DFT results

DD-PBE0 on HSE06 geometries run on h-BN (P63/mmc), complex formed by a Be-for-B substitution and a C-for-N substitution, expt. lattice, Q = +1, spin state S = 1/2, point symmetry ≈ Cs finished: total boron spin population = 0.01 electrons, total beryllium spin population = 0.02 electrons, total carbon spin population = -0.12 electrons, total nitrogen spin population = 1.10 electrons